{"formula": "HZO", "sg": "Pc, monoclinic", "case": "oxygen-site vacancy (V_O), polar orthorhombic phase, Hf and Zr in alternate (001) planes, charge -1, spin 1/2, on the O site with 2 Hf and 2 Zr at a mean 2.19 Å, about C1 symmetry, nucleus: Zr with 6 O at 2.10 to 2.26 Å, 3.33 Å from the atom with the most spin", "xc": "r2SCAN on HSE06 geometries", "remark": "hardly checked against measurements for such a metal; the orbital term is left out, and may be large; the isotropic part lacks core polarization; in a test radical the isotropic part was over 25% off the all-electron value", "⁹¹Zr anisotropic hyperfine coupling constant b (A∥ = a + 2b) [MHz]": -6.22}